First-principles data

Crystal & Symmetry & System & Functional & Result \\
\hline
HfCuZn & P-6m2 & - & r²SCAN+SOC & density of states within about 0.2 eV of the Fermi energy 0.712 states/eV per atom; mean Fermi velocity ⟨vF⟩ 4.707 10⁵ m/s \\
Ca1 Cu2 Mg2 & C2/m, No. 12 & (001) facet, film thickness 10.0 Å & r²SCAN & density of states within about 0.2 eV of the Fermi energy 0.433 states/eV per atom \\
C1 P1 Zr3 & Cmcm, No. 63 & - & OFR2 & density of states within about 0.2 eV of the Fermi energy 0.411 states/eV per atom \\
Ag4 Au5 Zn1 & P4/mmm, No. 123 & - & HSE06 & density of states within about 0.2 eV of the Fermi energy 0.257 states/eV per atom \\
Sc2IrAg & Fm-3m & (110) surface, 9.3 Å film & HSE06 & density of states within about 0.2 eV of the Fermi energy 0.530 states/eV per atom \\
N2 Ta1 Y1 & P63/mmc, No. 194 & (11-20) facet, film thickness 6.3 Å & r²SCAN+SOC & density of states within about 0.2 eV of the Fermi energy 0.377 states/eV per atom \\
Cu4 P2 Y1 & P42/mnm, No. 136 & (001) facet, film thickness 3.7 Å & r²SCAN & density of states within about 0.2 eV of the Fermi energy 0.414 states/eV per atom \\
Mg3 Pd2 Pt1 Y3 & P-62m, No. 189 & - & LDA & density of states within about 0.2 eV of the Fermi energy 0.763 states/eV per atom \\